| crystal | space group | case | functional | result |
|---|---|---|---|---|
| monoclinic InGeS$_3$ | C2/m | 1 GPa | mBJ | electron effective mass m* 0.37 m_e |
| orthorhombic ordered Mg$_{0.5}$Hg$_{0.5}$Te | Pmn2$_1$ | -0.75% [010] uniaxial strain | r²SCAN | electron effective mass m* 0.11 m_e |
| Sc3Ni2Cu | P-3m1 | -1.6% biaxial strain in the (0001) plane | vdW-DF3-opt1 | calculated band gap E$_g$ 0.00 eV |
| cubic Pt$_2$Mg | Fd$\bar{3}$m | - | GGA-PBEsol | mean atomic volume 17.0 A^3/atom |
| orthorhombic Sr$_2$ZnPBi | Cmc2$_1$ | 4 GPa | HSE12 | photon energy at which the absorption coefficient reaches 10 μm⁻¹ 2.174 eV; R at 589 nm 33.08 %; 589 nm refractive index 3.651; k (589 nm) 0.437; 193 nm refractive index 1.509; k (193 nm) 2.079 |
| Ta2VSnSe8 | P3m1 | -2% uniaxial strain along [11-20] | HSE | highest spin moment of any atom 1.741 μ_B |
| monoclinic BeCa$_3$Ge$_6$ | Pm | - | r2SCAN+SOC | average DOS within approximately ±0.2 eV of the Fermi level 0.296 states/eV per atom |
| SrAg3Ga | I4mm | on the lattice of SrZn3Ga | GGA-PBEsol | average DOS within approximately ±0.2 eV of the Fermi level 0.449 states/eV per atom |
| cubic copper manganite | Fd$\bar{3}$m | moments at tetrahedral angles | LDA | magnetic moment 0.00 μB/atom |
| tetragonal NiW$_4$Ta$_5$ | P4/mmm | - | PET-OMat-S (machine-learned potential) | formation energy from the elements -0.09 eV atom⁻¹ |
| monoclinic ordered Hf$_{0.25}$Zr$_{0.75}$Se$_3$ | Cm | -3% [010] uniaxial strain | r2SCAN+D3(BJ) | electron effective mass m* 0.42 m_e |
| orthorhombic HgBa$_2$As$_2$ | Cmc2$_1$ | - | HSE | calculated band gap E$_g$ 0.63 eV |